Computed values

We ran DD-RSH-CAM on a substitutional N impurity at the Se site in CsCdAsSe₃ (No. 14) (site 4e at 0.34 0.65 0.63) and found that its charge-state transition level (+/0) referenced to the VBM is 0.76 eV, its charge-state transition level (+/0) under the CBM is 2.72 eV, its charge-state transition level (0/-) referenced to the VBM is 1.86 eV and its charge-state transition level (0/-) under the CBM is 1.62 eV.
We ran DFT (r2SCAN) on the (010) face of Ba₄GaO (No. 11) (terminated by Ba over Ba₂GaO) and found that its vacuum work function is 2.05 eV.
We ran hybrid DFT (HSE06) on Tm on Mg's site in Mg3SeS2 (Immm) (site 4i at 0 0 0.33) (remark: further charges may be stable; 4f levels left out) and found that its charge-state transition level (+/0) referenced to the VBM is 3.20 eV and its charge-state transition level (+/0) under the CBM is 0.02 eV.
We ran r2SCAN+U on the (01-1) surface of FeNbF6 (P-1) (ending in F over 2 F) and found that its atom-projected moment m of the Nb atoms closest to the surface is 0.42 μ_B and its atom-projected moment m of the Fe atoms closest to the surface is 3.40 μ_B.